crystal	symmetry	functional	calculated electronic band gap [eV]
GaBP2	R3m	HSE06@PBE	1.07